| Crystal | Symmetry | Functional | Remark | Density [g/cm³] |
|---|---|---|---|---|
| BaIn₆Bi₄ | P6̄m2 | r²SCAN+rVV10 | elastically unstable | 7.78 |